Calculated properties

[r2SCAN+rVV10] monoclinic HfO₂(111̄) on top of cubic CdTe(100): work of separation = 0.472 J/m², shortest distance across = 2.36 Å, interface dipole = -0.499 eV